Calculated properties

We ran r²SCAN (on a learned potential's structures, which DFT didn't relax again where its forces were small, with any size correction from that potential's own relaxations) on tetragonal Ba3SiO5 (I4/mcm) (ion: Cu, by: interstitial, directions: 1) and found that its Em(Cu_i) is 0.92 eV.

When tetragonal TaYBa2O6 (ion: Cu, by: interstitial, directions: 1) is calculated with PBEsol (on a learned potential's structures, which DFT didn't relax again where its forces were small, with any size correction from that potential's own relaxations), the Em(Cu_i) is 1.28 eV.

When orthorhombic ThBa2O4 (Pbam) (ion: Cu, by: interstitial, directions: 1) is calculated with r²SCAN (on a learned potential's structures, which DFT didn't relax again where its forces were small, with any size correction from that potential's own relaxations), the Em(Cu_i) is 1.32 eV.

We ran r²SCAN (on a learned potential's structures, which DFT didn't relax again where its forces were small, with any size correction from that potential's own relaxations) on trigonal Al2Mg6O9 (P-31m) (ion: Cu, by: interstitial, directions: 1) and found that its Em(Cu_i) is 3.83 eV.

We ran r²SCAN (on a learned potential's structures, which DFT didn't relax again where its forces were small, with any size correction from that potential's own relaxations) on TmOF (R-3m) (ion: Cu, by: interstitial, directions: 1) and found that its Em(Cu_i) is 1.93 eV.

When hexagonal BaGe4O9 (P-6c2) (ion: Cu, by: interstitial, directions: 1) is calculated with r²SCAN (on a learned potential's structures, which DFT didn't relax again where its forces were small, with any size correction from that potential's own relaxations), the Em(Cu_i) is 1.27 eV.